CuFe$_2$GeC$_2$O$_4$F$_{12}$ (space group #2)
functional: r²SCAN+rVV10
crystal density: 3.29 g/cm³
E$_{compound}$ − E$_{competing}$ phases: 29 meV per atom
cohesive energy per atom: 4.70 eV/atom